formula  case  method  remark  harmonic wavenumber [cm-1]
α-cristobalite SiO2(101) with 4.9 single silanols per nm²  band of the antisymmetric Si-O stretch of O bonded to two Si (one mode per cell) at the reacting site after the step O-H* + SiMe3(NEt2) → O-SiMe2(NEt2)* + CH4, 1.6 nm² cell  DFT (PBEsol)  such values missed their lab check in r2SCAN+rVV10; the product may have lower forms  1083